Calculated properties

pristine mixed-dimer-terminated InP(001)-2×4, reaction CCl4(g) → CCl3* + Cl* (dissociative adsorption; CCl3 goes to the P atom and Cl to the In atom) at the two atoms of one dimer (bare In and bare P), in-plane supercell area 2.77 nm² by r2SCAN+rVV10 -> d(C-P) of the new bond, product 1.87 Å, d(Cl-In) of the new bond, product 2.38 Å